| crystal | case | theory | remark | core-level Zr 3d5/2 binding-energy shift (relative to the substrate's own line) [eV] |
|---|---|---|---|---|
| hydroxylated monoclinic ZrO2(-111), with 4.5 bridging OH per nm² | surface Zr atom (bonded to 6 O, and to O of the adsorbate; 1.2 Å below the adsorbate-free surface's top heavy atom) beside intact adsorbed benzaldehyde, coverage 0.75 per nm² | PBEsol ΔSCF on r2SCAN+rVV10 geometries | its lab check passed, but had no case like this; a bond of the surface opens; less sure for a transition metal in a compound | 0.17 |